Simulation summary

crystal; case; functional; remark; result
Ge(100)-(2×1), with one OH and one H on each dimer, and every OH on the same side of the row; "C atom (in C2H6In; bonded to 3 H and In; one of 2 alike) of the adsorbed product of the step O-H* + InMe3 → O-InMe2* + CH4, coverage 0.78 per nm²"; r2SCAN+rVV10; the product may have lower forms; "length of the C–H bond 1.09 Å; length of the C–In bond 2.14 Å; perpendicular height above the outermost heavy atom of the adsorbate-free substrate 1.7 Å"
α-cristobalite SiO₂(101) slab with single (Q3) silanols at a coverage of 4.9 nm⁻²; "C atom (in C4H12NOSi; bonded to 3 H and C; one of 3 alike) of the adsorbed product of the step O-SiH2(NHtBu)* + OH → O-SiH(NHtBu)(OH)* + H (earlier: SiH2(NHtBu)2 binds at O-H and loses NHtBu as tBuNH2), coverage 0.61 per nm²"; r2SCAN+rVV10; the product may have lower forms; "length of the C–H bond 1.09 Å; C–C bond length 1.53 Å; perpendicular height above the outermost heavy atom of the adsorbate-free substrate 3.3 Å"
clean a-Al₂O₃ slab; C atom (bonded to 2 H, C and Zn) of intact adsorbed ZnEt2, coverage 0.90 per nm²; r2SCAN+rVV10; "one small patch, and a learned potential made the glass; at best metastable, as a reacted form is lower; a bond of the surface opens"; "length of the C–H bond 1.10 Å; C–C bond length 1.53 Å; length of the C–Zn bond 1.98 Å; perpendicular height above the outermost heavy atom of the adsorbate-free substrate 1.6 Å"
Ru(0001)-(1×1)-H with H in all fcc hollows; "C atom (in a molecule with no bond to the surface; bonded to H and 2 C; one of 4 alike) of intact adsorbed benzotriazole, coverage 0.99 per nm²"; r2SCAN+rVV10; -; "length of the C–H bond 1.08 Å; length of the shortest carbon–carbon bond 1.38 Å; upper end of the C–C bond-length range 1.40 Å; perpendicular height above the outermost heavy atom of the adsorbate-free substrate 3.8 Å"
hydroxylated (001) surface of monoclinic HfO₂ with 7.6 bridging OH groups per nm²; C atom (bonded to H and 2 C) of intact adsorbed acetylacetone (enol), coverage 0.95 per nm²; r2SCAN+rVV10; at best metastable, as a reacted form is lower; "length of the C–H bond 1.08 Å; length of the shortest carbon–carbon bond 1.38 Å; upper end of the C–C bond-length range 1.42 Å; perpendicular height above the outermost heavy atom of the adsorbate-free substrate 3.1 Å"
(100)-oriented Si₀.₅Ge₀.₅ with a bare surface (tilted dimers, p(2×2) superstructure); "C atom (bonded to 3 H and Si; one of 3 alike) of intact adsorbed SiMe3(NMe2), coverage 0.82 per nm²"; r2SCAN+rVV10; one random arrangement of the alloy; "length of the C–H bond 1.09 Å; length of the C–Si bond 1.86 Å; perpendicular height above the outermost heavy atom of the adsorbate-free substrate 2.5 Å"